Ru(10-10) with 1.1×10¹⁴ Cl/cm² on its terrace, etch step *RuO3 + *Cl → RuO3Cl(g) (the Ru is an adatom, and takes Cl from the terrace), lateral cell area of 0.92 nm² / RPBE//r2SCAN+rVV10 (remark: not checked against measurements; its electronic state is in doubt; r2SCAN+rVV10's magnetism here may be an artefact) / energy change of the surface reaction up to the adsorbed products, without desorption: 0.26 eV
anatase-phase TiO2 in which 4 Mg and 8 Sb replace Ti atoms in a cell of 12 formula units, most stable of the configurations tested, unstressed, monoclinic Cm / DD-PBE0 on r2SCAN+rVV10 geometries (remark: not checked against measurements) / computed band gap: 3.60 eV
beta-Si3N4 in P63/m, Al substitutional on Si paired with an Al substitutional on Si, charge -1, spin 1/2, about Cs symmetry, nucleus: Al with 4 N at 1.81 to 1.87 Å, part of the defect, 1.87 Å from the atom with the most spin, mean of 2 alike / r2SCAN on HSE06 geometries (remark: the isotropic part lacks core polarization) / isotropic ²⁷Al HFCC: -23.7 MHz / ²⁷Al anisotropic hyperfine constant b (A∥ = a + 2b): 0.35 MHz
(100) AgCl surface, reaction Ag(Me2amd)* → Ag vacancy + Ag(Me2amd)(g) (Me2amd = N,N'-dimethylacetamidinate) at a top Ag atom (originally bonded to 4 Cl), lateral cell area of 1.81 nm² / RPBE//r2SCAN+rVV10 (remark: not checked against measurements; the whole slab distorted, so it may not be the real surface) / desorption energy (E_des) of the etch product: 1.07 eV
InP in F-43m, Bi on P's site at the In core of the 90° Shockley partial, Burgers vector 1/6⟨112⟩, line along ⟨110⟩, glide plane (111), core structure: glide set, with the double-period reconstruction, one defect per 16.7 Å of line / HSE06 on r2SCAN geometries (remark: the same calculation in r2SCAN missed its lab check in Si; the core shifts or is rebuilt, so it depends on the defects' spacing; includes the potential of a charged line, which depends on the cell) / binding energy to the dislocation, positive if they attract, Fermi level 64% of the way up the gap, charge +2 at the core and 0 in the bulk: 0.96 eV
bare tetragonal SrTiO3(001), TiO2-ended, ordered monolayer of the carboxylic acid C5H10O2 (R-COOH → RCOO* + H*, R = butyl, H* on a surface anion), 3.3 molecules/nm², 1 per cell / rev-vdW-DF2 (remark: this kind of calculation missed its lab check) / film thickness from the topmost atom of the uncoated substrate to the topmost atom of the monolayer, ignoring hydrogen: 4.7 Å
formation of SiH3SiH2* and HF* from Si2H6* and F* on the silicon-terminated HfSi(210) surface (indexed with b < c < a) / harmonic transition-state theory on RPBE//rev-vdW-DF2 (remark: an adsorbate has partly split; only an estimate, as no saddle converged) / log10 of the forward reaction rate per site in s⁻¹ at unit coverages and 200 °C: -4.7 / log10 of the forward reaction rate per site in s⁻¹ at unit coverages and 300 °C: -1.6 / log10 of the forward reaction rate per site in s⁻¹ at unit coverages and 400 °C: 0.5 / log10 of the reverse rate coefficient in s⁻¹ per surface site at 300 °C, for unit coverages of the reacting species: 8.4
HfO2 in Pca21, Sr substitutional on Hf, N↑ − N↓ equivalent to 1 μB at q = +1 and 0 μB at q = 0 / DD-r2SCAN (remark: the same atoms are lower as another defect; such values missed their lab check) / vertical optical emission energy, conduction band to defect, charge +1 before capture: 4.29 eV / vertical optical ionization energy, hole to the valence band, initial charge state +1: 2.58 eV
(101) facet of SiO2 in the α-cristobalite phase capped with 4.9 NH2 per nm², O atom (in O2; bonded to O, and to Si of the surface) of reacted O3 (split into H2NO (with NH2 from the slab, with no bond to the surface) and O2 (on Si)), areal coverage of 0.61 per square nanometer / PBEsol ΔSCF on r2SCAN+rVV10 geometries (remark: its lab check passed, but had no case like this; one of several forms of this termination; the surface is metastable, as it has a lower form; other products may be lower) / BE(O 1s) relative to E_vac of the surface prior to adsorption (single-line experimental calibration): 537.23 eV / ΔEB(O 1s) relative to the substrate line: 0.87 eV
amorphous In-Ga-Zn oxide (In:Ga:Zn = 1:4:1), O atom (bonded to 1 In, 2 Ga and 1 Zn; 3.71 Å from the defect) at an O vacancy (charge 0; the missing O was bonded to 2 Ga and 1 Zn; nearest metals Ga at 1.6 Å, Zn at 1.7 Å, Ga at 2.2 Å, Ga at 2.6 Å and In at 3.3 Å) / DFT-r2SCAN (remark: such values missed their lab check; a learned potential made the glass; the sign means little, as η is near 1) / C_Q(¹⁷O): 1.71 MHz / asymmetry ηQ of the quadrupole coupling tensor: 0.94
amorphous In-Ga-Zn oxide (In:Ga:Zn = 5:1:6), O atom (bonded to 2 In and 1 Zn; 3.28 Å from the defect) at an O vacancy with one H 2.1 Å away (charge -1; as H on metal; the missing O was bonded to 2 In and 2 Zn; the metals nearest to the vacant site are In at 1.4 Å, Zn at 2.2 Å, Zn at 2.6 Å, Zn at 2.7 Å and In at 2.7 Å) / DFT-r2SCAN (remark: not checked against measurements; a learned potential made the glass; the structure isn't a minimum in HSE06; it may ionize in a larger cell; metals trap two of the electrons, and in HSE06 such forms are almost never as stable as charge +1; without the cell's charged background, about 0.2 eV higher per unit of positive charge; with the core hole its sign may differ) / initial-state chemical shift of the O 1s binding energy from its mean in the defect-free film: 0.03 eV / initial-state chemical shift of the O 1s XPS binding energy from the same atom's defect-free value: 0.07 eV
W-O bond breaking by HF(aq) in WO3 modeled as a WO2(OH)-OWO2OH cluster, plus 2 explicit H2O, etchant conc. 1 M, route beginning with attachment of the incoming group to the metal / r2SCAN-D4/SMD//B3LYP-D4 (remark: this method missed its lab check; a lower path may exist; rough, as its top isn't a saddle; the metal has fewer neighbors than in many solids, so may react far more easily than its film; the metal may hold too few waters; ωB97M-V's barriers on metals are below measured ones; forms with a further bridge, which can be much lower, were left out) / Gibbs energy of activation at 25 °C taken as the largest increase from the reactants or any preceding minimum: 47.1 kJ/mol / decadic logarithm of the Eyring–Polanyi rate per bond in s⁻¹ at 25 °C with etchant at 1 mol dm⁻³: 4.5
a-InZnO (In:Zn = 1:2), Zn atom (bonded to 4 O at 1.94 to 2.06 Å), sample 5, generated by quenching, no defect introduced / r2SCAN with semicore states (remark: such values missed their lab check; a learned potential made the glass) / ⁶⁷Zn NMR quadrupolar coupling parameter C_Q: 40.2 MHz
GaN, vacancy on the N sublattice paired with a Mn substitutional on Ga, net spin moment: 4 μB for charge +1, 5 μB for charge 0, metastable defect configuration for charge +1 / HISS (remark: the carrier changes its orbital on the way; from an extrapolated curve; such barriers missed their lab check, and real ones can be far lower) / classical hole capture barrier at charge 0 from the configuration coordinate diagram: 0.04 eV
4H-SiC in P63mc, interstitial N paired with a N substitutional on C, k configuration on the C sublattice, M(q = +2) = 0 μ_B, M(q = +1) = 1 μ_B / DFT-HSE06 (remark: the pair isn't bound at some charges; such barriers missed their lab check, and real ones can be far lower) / Marcus activation energy for electron capture by the defect in charge state +2: 2.45 eV / classical hole capture barrier at charge +1 from the configuration coordinate diagram: 0.00 eV / Eb (Marcus), hole capture, q = +1: 0.00 eV
C-type Y2O3, Si substitutional on Y paired with a N substitutional on O, most favourable atomic arrangement for each defect charge / DFT-HSE06 (remark: not checked against measurements) / relaxation volume (charge state +1, electron reservoir at the VBM): -10.5 Å³ / defect relaxation volume in charge state +1 at EF = E_CBM: -5.9 Å³
amorphous In-Ga oxide (In:Ga = 1:2), O vacancy holding one H (charge 0; as H on metal; the missing O was bonded to 1 In and 2 Ga; nearest metals Ga at 1.7 Å, In at 2.1 Å, Ga at 2.4 Å, In at 3.0 Å and Ga at 3.6 Å) / HSE06 on r2SCAN geometries (remark: not checked against measurements; a learned potential made the glass; it may ionize in a larger cell; this form is never the stable one in HSE06) / standard deviation of the complete electron paramagnetic resonance line shape from hyperfine coupling to indium, gallium and hydrogen nuclei: 636.8 mT / standard deviation of the complete electron paramagnetic resonance line shape from hyperfine coupling to all indium, gallium and hydrogen nuclei but the single largest contributor: 72.3 mT / unpaired-spin participation ratio relative to the cell size (about 180 atoms): 0.027
a-InGaO (In:Ga = 2:1), O atom (neighbours Ga at 1.96 Å (which has 5 O), In at 2.08 Å (6 O), In at 2.08 Å (5 O); 2.61 Å from the defect) at an O vacancy holding one H (charge +1; as H on metal; the missing O was bonded to 4 In; nearest metals In at 2.2 Å, In at 2.2 Å, In at 2.4 Å, In at 2.6 Å and In at 3.6 Å) / DFT-r2SCAN (remark: not checked against measurements; a learned potential made the glass; without the cell's charged background, about 0.2 eV higher per unit of positive charge; with the core hole its sign may differ) / initial-state chemical shift of the O 1s binding energy from its mean in the defect-free film: -0.45 eV / initial-state chemical shift of the O 1s XPS binding energy from the same atom's defect-free value: 0.33 eV
anion-doped polar o-HfO2 with 1.56% of the anion sites occupied by C and 1.56% of the O sites vacant as charge compensation, polar–spacer layer exchange pathway, uniform ferroelectric switching in a Hf32CO62 supercell at zero stress / r2SCAN+rVV10 (remark: not checked against measurements) / ΔE between final and initial polarization states, E_final − E_initial, with dopants kept on their original sites: 13.7 meV per formula unit / switched charge density along c divided by two (Ps): 49.4 μC/cm2
[V(NH3)(H2O)5]3+ = [V(NH3)(OH)(H2O)4]2+ + H+ (aqueous) / PBE0-D3(BJ)/SMD//B3LYP-D4 with no outer waters and a literature proton hydration energy (remark: the same calculation in ωB97M-V/SMD missed its lab check; the method's mean absolute error on like measurements is 4.1 log units) / acid dissociation constant (pKa) at 25 °C: -4.9
S-site-doped 2H-MoS2 (P63/mmc) with an atomic ratio Te/(S + Te) of 1% (3.7×10²⁰ cm⁻³), bulk layered structure, periodically repeated neutral impurities, r2SCAN+rVV10 lattice of the pure host, spin-orbit coupling not included / LAK on r2SCAN+rVV10 geometries (remark: not checked against measurements) / CB velocity ratio (doped/undoped, corrected for zone folding, at the EF expected for 1 e⁻ per dopant): 1.02 / spectral weight of the unfolded conduction band at the level corresponding to one electron per dopant: 98 % / Te contribution to the conduction band at the energy reached by filling it with one electron per dopant: 0.7 % / wavefunction weight of the undoped conduction band on the replaced atom, at the nominal Fermi level for one electron per impurity atom: 0.3 %
clean (111) surface of Pt, reaction F* + SiF3* → SiF4 (ligand's removal by a reducing agent's fragment; following SiF4 → SiF3* + F*; the grafted Si is bonded to one Pt of the surface), 1.07 nm² slab cell / RPBE//r2SCAN+rVV10 (remark: not checked against measurements; includes a rearrangement after desorption; its electronic state is in doubt) / energy of desorption of the gaseous product: -1.62 eV
the reaction Ir(acac)(CO)2* → Ir(acac)(CO)* + CO* on Ir(111) precovered with 5.6 CO per nm², 1.61 nm² cell, acac: acetylacetonate / RPBE//rev-vdW-DF2 / energy of the activated complex relative to the reactant in the gas phase: 0.98 eV / coverage-induced shift of the transition-state energy from its clean-surface value, both relative to the gas phase: 1.16 eV
Hf single atom + V_Te(top) + V_Te(bottom), same column, in free-standing 1H-MoTe2 monolayer / RPBE on r2SCAN+rVV10 geometries (remark: the same calculation in r2SCAN+rVV10 missed its lab check; at its deepest site the atom has taken the place of one Mo, which it pushed off) / E_sheet + E_free atom − E_sheet+atom at the most stable site: 5.19 eV / lowest-energy-site energy with respect to an adatom on the pristine monolayer: -3.89 eV